When stannite Cu$_{2}$HgS$_{4}$Sn is calculated with r2SCANh, the formation energy is -0.4 eV per atom. We ran r2SCAN on terbium palladium thallium hydride (Tb$_{4}$Pd$_{4}$Tl$_{2}$H) (Amm2) (nonmagnetic calculation) and found that its formation energy is -0.8 eV per atom.